Calculations on Ba$_{2}$Ni (space group C2/m, monoclinic) with r²SCAN+rVV10 yield a volume per atom of 43.4 Å^3/atom.
With DFT (r2SCAN), we obtain for Mg$_{2}$Zr (space group P$\bar{3}$m1, trigonal) a magnetic moment per atom of 0.00 Bohr magnetons per atom.